- Co2MgO8P2 in P21/c: r2SCAN+U rms displacement along one axis at 298 K (Mg) 0.084 Å, rms displacement along one axis at 298 K (Co) 0.083 Å, rms displacement along one axis at 298 K (P) 0.071 Å, rms displacement along one axis at 298 K (O) 0.093 Å
- rock-salt yttrium phosphide: r²SCAN rms displacement along one axis at 298 K (Y) 0.071 Å, rms displacement along one axis at 298 K (P) 0.072 Å
- Ba3Fe2O9W in P-3m1: r2SCAN+U rms displacement along one axis at 298 K (Ba) 0.074 Å, rms displacement along one axis at 298 K (Fe) 0.070 Å, rms displacement along one axis at 298 K (W) 0.054 Å, rms displacement along one axis at 298 K (O) 0.083 Å
- smithsonite (ZnCO3) in R-3c: r²SCAN rms displacement along one axis at 298 K (Zn) 0.080 Å, rms displacement along one axis at 298 K (C) 0.071 Å, rms displacement along one axis at 298 K (O) 0.082 Å
- B1 calcium polonide: r2SCAN+rVV10 rms displacement along one axis at 298 K (Ca) 0.118 Å, rms displacement along one axis at 298 K (Po) 0.107 Å
- Cu2Ga2S3Te in C2: r²SCAN rms displacement along one axis at 298 K (Cu) 0.121 Å, rms displacement along one axis at 298 K (Ga) 0.094 Å, rms displacement along one axis at 298 K (Te) 0.090 Å, rms displacement along one axis at 298 K (S) 0.091 Å
- BaIn2S2Se2 in Cccm: r2SCAN+rVV10 rms displacement along one axis at 298 K (Ba) 0.119 Å, rms displacement along one axis at 298 K (In) 0.121 Å, rms displacement along one axis at 298 K (Se) 0.120 Å, rms displacement along one axis at 298 K (S) 0.118 Å
- AuGeY in P63mc: r²SCAN rms displacement along one axis at 298 K (Y) 0.092 Å, rms displacement along one axis at 298 K (Au) 0.109 Å, rms displacement along one axis at 298 K (Ge) 0.088 Å